Calculations on a Cu dopant on a Zn site paired with a Mg dopant on a Zn site in zinc oxide (ZnO) (charge 0, spin 1/2, about C1 symmetry, nucleus: O with 3 Zn at 1.96 Å and 1 Cu at 2.04 Å, 2.04 Å from the atom with the most spin) with PBEsol on HSE06 geometries yield a ¹⁷O Fermi contact term of 2.18 MHz, a ¹⁷O anisotropic HFCC A<sub>aniso</sub> (A∥ = A<sub>iso</sub> + 2A_aniso) of -4.39 MHz, a quadrupolar coupling constant χ of oxygen-17 of 1.07 MHz and a Voronoi spin population of the atom of 0.028 electrons.
With PBEsol on HSE06 geometries, we obtain for N on O's site next to interstitial Ga in beta-Ga2O3 (C2/m) (charge +1, spin 1/2, on the O site with 3 Ga at a mean 1.87 Å, about Cs symmetry, nucleus: O with 3 Ga at 1.84 to 1.98 Å, 3.08 Å from the atom with the most spin, mean of 2 alike) (remark: this charge is never the stable one) a ¹⁷O Fermi contact term of -72.9 MHz, a ¹⁷O anisotropic HFCC A<sub>aniso</sub> (A∥ = A<sub>iso</sub> + 2A_aniso) of -9.85 MHz, a quadrupolar coupling constant χ of oxygen-17 of 5.74 MHz and a Voronoi spin population of the atom of 0.070 electrons.